First-principles data

crystal & system & functional & remark & result \\
\hline
charge-compensated Mg-doped tetragonal ZrO2 (P42/nmc) with Mg on 3.12% of cation sites and vacancies on 1.56% of O sites & on a (111) polar-phase template at -1% epitaxial strain, in its own energetically favored orientation, one Zr31MgO63 quasirandom configuration & r²SCAN+rVV10 & this method missed its lab check & ε_r^S (static, mean) 48.7; static permittivity normal to the film at fixed strain, with its fourfold axis at about 55° to the film's normal 61.3; lowest principal static dielectric constant at constant strain 19.1; intermediate principal static κ at fixed strain 46.3; highest principal component of the static clamped-strain permittivity 80.7 \\
polar Pca2₁ phase of ZrO2 with 3.12 cat.% C & unstressed, disorder represented by a single Zr31CO64 quasirandom cell & r²SCAN & - & ε_r^S (static, mean) 25.0; ε_a at fixed strain (static, long axis) 21.5; static dielectric tensor component ε_22 at constant strain 25.9; ε_c at fixed strain (static, polar axis) 27.6 \\
tetragonal (P42/nmc) Hf0.5Zr0.5O2 with Ga on 6.25% of the cation sites and compensating vacancies on 1.56% of the O sites & clamped to the polar phase's (111) plane at -3% biaxial strain, in its own lowest orientation, one quasi-random Hf15Zr15Ga2O63 cell & PBEsol & the same calculation in r2SCAN+rVV10 missed its lab check; the tetragonal cell is distorted, and is tetragonal only on average & ε_r^S (static, mean) 25.7; static permittivity normal to the film at fixed strain, with its fourfold axis at about 55° to the film's normal 25.8; lowest principal static dielectric constant at constant strain 17.6; intermediate principal static κ at fixed strain 29.2; highest principal component of the static clamped-strain permittivity 30.3 \\
charge-compensated Gd-doped tetragonal Hf0.5Zr0.5O2 (P42/nmc) with Gd on 6.25% of cation sites and vacancies on 1.56% of O sites & on a (111) polar-phase template at +1% epitaxial strain, in its own energetically favored orientation, one Hf15Zr15Gd2O63 quasirandom configuration & PBEsol & the same calculation in r2SCAN+rVV10 missed its lab check; the tetragonal cell is distorted, and is tetragonal only on average & ε_r^S (static, mean) 39.6; static permittivity normal to the film at fixed strain, with its fourfold axis at about 55° to the film's normal 35.7; lowest principal static dielectric constant at constant strain 21.2; intermediate principal static κ at fixed strain 45.1; highest principal component of the static clamped-strain permittivity 52.4 \\
perovskite-structured SrZrO3 & monodomain (001) epilayer at 0 K, +3% equibiaxial strain, Pnma, pseudocubic a ≤ b, fixed-strain boundary conditions & PBEsol & not checked against measurements & mean static relative permittivity 68.5; through-thickness static relative permittivity 33.5; static dielectric constant along a 86.0; static permittivity in the b direction 86.0; zero-frequency relative permittivity for E ∥ c 33.5 \\
HfO2 with the monoclinic P21/c structure, In acceptors on 6.25% of the cation sublattice, O-site vacancies (1.56%) providing charge compensation & on a (001) polar-phase template at -2% epitaxial strain, in its own energetically favored orientation, one Hf30In2O63 quasirandom configuration & r²SCAN+rVV10 & not checked against measurements & ε_r^S (static, mean) 16.3; out-of-plane static permittivity at fixed strain, long axis along the film normal and twofold axis in plane 14.3; mean optical dielectric constant 4.57; lowest principal static dielectric constant at constant strain 13.8; intermediate principal static κ at fixed strain 17.1; highest principal component of the static clamped-strain permittivity 17.9 \\
(Ba, F) co-doped anatase TiO2 (1 Ba_Ti + 2 F_O in 16 f.u.) & space group P-4m2, lowest-energy configuration sampled, fully relaxed at zero pressure, a ≤ b in the parent anatase frame, single domain, strain held fixed, 0 K & PBEsol & the same calculation in r2SCAN+rVV10 missed its lab check & mean static relative permittivity 44.6; static dielectric constant along a 53.0; static permittivity in the b direction 53.0; zero-frequency relative permittivity for E ∥ c 27.8 \\
HfO2 with the monoclinic P21/c structure, Nd acceptors on 18.8% of the cation sublattice, O-site vacancies (4.69%) providing charge compensation & unstressed, disorder represented by a single Hf26Nd6O61 quasirandom cell & PBEsol & - & ε_r^S (static, mean) 19.2; lowest principal static dielectric constant at constant strain 16.9; intermediate principal static κ at fixed strain 19.3; highest principal component of the static clamped-strain permittivity 21.4 \\
tetragonal (P42/nmc) ZrO2 with Y on 12.5% of the cation sites and compensating vacancies on 3.12% of the O sites, with the dopants filling adjacent cation planes in turn, normal to the polar phase's c axis & stress-free, Zr28Y4O62 cell & PBEsol & the same calculation in r2SCAN+rVV10 missed its lab check; the tetragonal cell is distorted, and is tetragonal only on average; the cell is held, and may deform if free; the atoms moved further after the cell was relaxed, which leaves some stress & ε_r^S (static, mean) 33.5; lowest principal static dielectric constant at constant strain 31.3; intermediate principal static κ at fixed strain 33.6; highest principal component of the static clamped-strain permittivity 35.5 \\
monoclinic (P21/c) Hf0.5Zr0.5O2 with La on 12.5% and Ge on 6.25% of cation sites and compensating vacancies on 3.12% of O sites & unstressed, disorder represented by a single Hf13Zr13La4Ge2O62 quasirandom cell & r²SCAN+rVV10 & - & ε_r^S (static, mean) 20.1; lowest principal static dielectric constant at constant strain 17.0; intermediate principal static κ at fixed strain 21.4; highest principal component of the static clamped-strain permittivity 21.9 \\
gallium-doped TiO2 in the rutile phase (3 Ga replacing Ti, 1 Ga interstitial, 16-f.u. cell) & lowest-energy ordering found, stress-free lattice, symmetry P1, ideal rutile axes chosen so that a ≤ b, single domain, mechanically clamped response at 0 K & r²SCAN+rVV10 with PBEsol's Born charges and ε∞ & this method missed its lab check; the rutile cell can't hold a distortion that may lower it; undoped rutile TiO2 comes out much too soft & mean static relative permittivity 45.8; static dielectric constant along a 46.5; static permittivity in the b direction 38.6; zero-frequency relative permittivity for E ∥ c 52.4 \\
Hf0.5Zr0.5O2 (polar orthorhombic, Pca2_1) co-doped with Al on 12.5% and Ce on 6.25% of cation sites, with charge-compensating vacancies on 3.12% of the O sublattice & unstressed, disorder represented by a single Hf13Zr13Al4Ce2O62 quasirandom cell & r²SCAN+rVV10 & - & ε_r^S (static, mean) 26.7; ε_a at fixed strain (static, long axis) 21.7; static dielectric tensor component ε_22 at constant strain 25.2; ε_c at fixed strain (static, polar axis) 33.1 \\
tetragonal (P42/nmc) HfO2 with Gd on 12.5% of the cation sites and compensating vacancies on 3.12% of the O sites & clamped to the polar phase's (001) plane at -2% biaxial strain, in its own lowest orientation, one quasi-random Hf28Gd4O62 cell & r²SCAN & the same calculation in r2SCAN+rVV10 missed its lab check; the tetragonal cell is distorted, and is tetragonal only on average & ε_r^S (static, mean) 30.0; out-of-plane static dielectric constant at fixed strain, with the fourfold axis along the film normal 27.9; lowest principal static dielectric constant at constant strain 26.6; intermediate principal static κ at fixed strain 28.0; highest principal component of the static clamped-strain permittivity 35.3 \\
tetragonal (P42/nmc) Hf0.5Zr0.5O2 with Sn on 18.8% of the cation sites & stress-free, one quasi-random Hf13Zr13Sn6O64 cell & r²SCAN+rVV10 & this method missed its lab check; linear only in small fields; functionals disagree widely & ε_r^S (static, mean) 60.9; lowest principal static dielectric constant at constant strain 17.0; intermediate principal static κ at fixed strain 60.6; highest principal component of the static clamped-strain permittivity 105.2 \\
charge-compensated Ca-doped tetragonal HfO2 (P42/nmc) with Ca on 3.12% of cation sites and vacancies on 1.56% of O sites & on a (111) polar-phase template at -2% epitaxial strain, in its own energetically favored orientation, one Hf31CaO63 quasirandom configuration & PBEsol & the same calculation in r2SCAN+rVV10 missed its lab check; the tetragonal cell is distorted, and is tetragonal only on average; functionals disagree widely; the atoms moved further after the cell was relaxed, which leaves some stress & ε_r^S (static, mean) 20.2; static permittivity normal to the film at fixed strain, with its fourfold axis at about 55° to the film's normal 15.6; lowest principal static dielectric constant at constant strain 15.0; intermediate principal static κ at fixed strain 16.3; highest principal component of the static clamped-strain permittivity 29.2 \\
Y-Ta co-doped m-ZrO2 (P21/c), 6.25 cat% Y and 6.25 cat% Ta & on a (001) polar-phase template at +2% epitaxial strain, in its own energetically favored orientation, one Zr28Y2Ta2O64 quasirandom configuration & r²SCAN & not checked against measurements & ε_r^S (static, mean) 20.5; strain-clamped static permittivity along the film normal, with both the long axis and the twofold axis in the plane of the film 23.3; mean optical dielectric constant 4.82; lowest principal static dielectric constant at constant strain 17.0; intermediate principal static κ at fixed strain 21.0; highest principal component of the static clamped-strain permittivity 23.4 \\
tetragonal (P42/nmc) Hf0.5Zr0.5O2 with La on 12.5% of the cation sites and compensating vacancies on 3.12% of the O sites & stress-free, one quasi-random Hf14Zr14La4O62 cell & HSE06 & the same calculation in r2SCAN+rVV10 missed its lab check; the tetragonal cell is distorted, and is tetragonal only on average & ε_r^S (static, mean) 40.7; lowest principal static dielectric constant at constant strain 30.1; intermediate principal static κ at fixed strain 37.6; highest principal component of the static clamped-strain permittivity 54.5 \\
monoclinic P21/c ZrO2 doped with 6.25% Ge on the cation sites & on a (001) polar-phase template at -2% epitaxial strain, in its own energetically favored orientation, one Zr30Ge2O64 quasirandom configuration & LDA & not checked against measurements & ε_r^S (static, mean) 18.8; out-of-plane static permittivity at fixed strain, long axis along the film normal and twofold axis in plane 15.9; mean optical dielectric constant 5.30; lowest principal static dielectric constant at constant strain 15.7; intermediate principal static κ at fixed strain 19.8; highest principal component of the static clamped-strain permittivity 20.9 \\
cation–anion co-doped tetragonal ZrO2 (P42/nmc) with La on 12.5% of cation sites and F on 6.25% of anion sites & unstressed, disorder represented by a single Zr28La4O60F4 quasirandom cell & PBEsol & the same calculation in r2SCAN+rVV10 missed its lab check; the tetragonal cell is distorted, and is tetragonal only on average & ε_r^S (static, mean) 37.9; lowest principal static dielectric constant at constant strain 24.3; intermediate principal static κ at fixed strain 42.2; highest principal component of the static clamped-strain permittivity 47.2 \\
polar orthorhombic Hf0.5Zr0.5O2 containing Si on 6.25% of cation sites and uncompensated V_O on 3.12% of O sites & unstressed, disorder represented by a single Hf15Zr15Si2O62 quasirandom cell & HSE06 & not checked against measurements; the polar phase is strongly distorted & ε_r^S (static, mean) 26.5; mean optical dielectric constant 4.71; ε_a at fixed strain (static, long axis) 19.1; static dielectric tensor component ε_22 at constant strain 27.8; ε_c at fixed strain (static, polar axis) 32.6 \\
charge-compensated Ba-doped tetragonal ZrO2 (P42/nmc) with Ba on 3.12% of cation sites and vacancies on 1.56% of O sites & on a (111) polar-phase template at -2% epitaxial strain, in its own energetically favored orientation, one Zr31BaO63 quasirandom configuration & r²SCAN+rVV10 & this method missed its lab check; the tetragonal cell is distorted, and is tetragonal only on average & ε_r^S (static, mean) 37.4; static permittivity normal to the film at fixed strain, with its fourfold axis at about 55° to the film's normal 40.0; lowest principal static dielectric constant at constant strain 20.4; intermediate principal static κ at fixed strain 42.6; highest principal component of the static clamped-strain permittivity 49.2 \\
Ba-Mo co-doped m-HfO2 (P21/c), 6.25 cat% Ba and 6.25 cat% Mo & unstressed, disorder represented by a single Hf28Ba2Mo2O64 quasirandom cell & PBEsol & - & ε_r^S (static, mean) 24.0; lowest principal static dielectric constant at constant strain 19.2; intermediate principal static κ at fixed strain 24.6; highest principal component of the static clamped-strain permittivity 28.2 \\
rutile-type TiO2 with 1 Al and 1 Ta substituted on the Ti sublattice per 8-formula-unit cell & most stable of the configurations considered, (110) layer coherent with SnO2, sp. gr. Cm, a ≤ b (ideal rutile axes), single domain at 0 K, cell shape and volume fixed & LDA & the same calculation in r2SCAN+rVV10 missed its lab check; a very soft mode makes the permittivity uncertain normal to the film; functionals give different space groups; for one orientation of the dopants; the cell is polar, so this may be a frozen ferroelectric's response; undoped rutile TiO2 comes out much too soft & mean static relative permittivity 77.2; through-thickness static relative permittivity 78.2; static dielectric constant along a 79.7; static permittivity in the b direction 79.7; zero-frequency relative permittivity for E ∥ c 72.4 \\
Hf0.5Zr0.5O2 with the monoclinic P21/c structure, Y acceptors on 6.25% of the cation sublattice, O-site vacancies (1.56%) providing charge compensation & unstressed, disorder represented by a single Hf15Zr15Y2O63 quasirandom cell & HSE06 & - & ε_r^S (static, mean) 17.8; lowest principal static dielectric constant at constant strain 15.4; intermediate principal static κ at fixed strain 18.3; highest principal component of the static clamped-strain permittivity 19.7 \\
polar orthorhombic HfO2 containing Si on 3.12% of cation sites and uncompensated V_O on 3.12% of O sites & unstressed, disorder represented by a single Hf31SiO62 quasirandom cell & r²SCAN & not checked against measurements & ε_r^S (static, mean) 22.3; mean optical dielectric constant 5.03; ε_a at fixed strain (static, long axis) 19.7; static dielectric tensor component ε_22 at constant strain 24.6; ε_c at fixed strain (static, polar axis) 22.5 \\
Y-Ta co-doped m-HfO2 (P21/c), 6.25 cat% Y and 6.25 cat% Ta & on a (001) polar-phase template at -2% epitaxial strain, in its own energetically favored orientation, one Hf28Y2Ta2O64 quasirandom configuration & PBEsol & not checked against measurements & ε_r^S (static, mean) 17.9; out-of-plane static permittivity at fixed strain, long axis along the film normal and twofold axis in plane 15.2; mean optical dielectric constant 5.02; lowest principal static dielectric constant at constant strain 14.9; intermediate principal static κ at fixed strain 18.8; highest principal component of the static clamped-strain permittivity 19.9 \\
HfO2 with the monoclinic P21/c structure, Cr acceptors on 12.5% of the cation sublattice, O-site vacancies (3.12%) providing charge compensation & unstressed, disorder represented by a single Hf28Cr4O62 quasirandom cell & PBEsol & the gap is narrow, which makes responses unsure & ε_r^S (static, mean) 17.6; lowest principal static dielectric constant at constant strain 15.1; intermediate principal static κ at fixed strain 18.4; highest principal component of the static clamped-strain permittivity 19.4 \\
rs-MgO (16-f.u. supercell, 1 Mg replaced with Be) & (111) film at +1% biaxial strain, space group Cm, pseudocubic axes a ≤ b ≤ c, single domain at 0 K and fixed strain & PBEsol & the same calculation in r2SCAN+rVV10 missed its lab check; r2SCAN+rVV10 misses the rise in permittivity seen in real (Be,Mg)O films & mean static relative permittivity 10.8; through-thickness static relative permittivity 10.6; static dielectric constant along a 10.7; static permittivity in the b direction 10.8; zero-frequency relative permittivity for E ∥ c 10.8 \\
polar orthorhombic (Pca21) Hf0.5Zr0.5O2 with Sc on 6.25% of the cation sites and compensating vacancies on 1.56% of the O sites & (111) film at -2% biaxial strain, one quasi-random Hf15Zr15Sc2O63 cell & r²SCAN+rVV10 & not checked against measurements & ε_r^S (static, mean) 21.7; ε_zz^S (static, z along the film normal) 22.4; mean optical dielectric constant 4.86; ε_a at fixed strain (static, long axis) 18.8; static dielectric tensor component ε_22 at constant strain 22.4; ε_c at fixed strain (static, polar axis) 23.7 \\
Al-substituted rutile TiO2 (8-f.u. supercell, 2 Al_Ti, 1 oxygen vacancy) & most stable of the configurations considered, (001) layer coherent with RuO2, sp. gr. Cm, a ≤ b (ideal rutile axes), single domain at 0 K, cell shape and volume fixed & LDA & the same calculation in r2SCAN+rVV10 missed its lab check; undoped rutile TiO2 comes out much too soft & mean static relative permittivity 43.9; through-thickness static relative permittivity 63.3; static dielectric constant along a 34.1; static permittivity in the b direction 34.1; zero-frequency relative permittivity for E ∥ c 63.3 \\
hafnium-alloyed rutile TiO2 containing 1 Hf in place of Ti per 8 formula units & (110) film clamped to the lattice of SnO2, space group P1, the ideal rutile cell's axes a ≤ b, single domain at 0 K and fixed strain & PBEsol & the same calculation in r2SCAN+rVV10 missed its lab check; functionals give different space groups; for one orientation of the dopants; the cell is polar, so this may be a frozen ferroelectric's response; undoped rutile TiO2 comes out much too soft & mean static relative permittivity 119; through-thickness static relative permittivity 69.6; static dielectric constant along a 67.8; static permittivity in the b direction 59.0; zero-frequency relative permittivity for E ∥ c 229 \\
monoclinic P21/c Hf0.5Zr0.5O2 doped with 6.25% Ce on the cation sites & on a (001) polar-phase template at -1% epitaxial strain, in its own energetically favored orientation, one Hf15Zr15Ce2O64 quasirandom configuration & LDA & not checked against measurements & ε_r^S (static, mean) 18.8; out-of-plane static permittivity at fixed strain, long axis along the film normal and twofold axis in plane 16.0; mean optical dielectric constant 5.32; lowest principal static dielectric constant at constant strain 15.7; intermediate principal static κ at fixed strain 19.6; highest principal component of the static clamped-strain permittivity 21.0 \\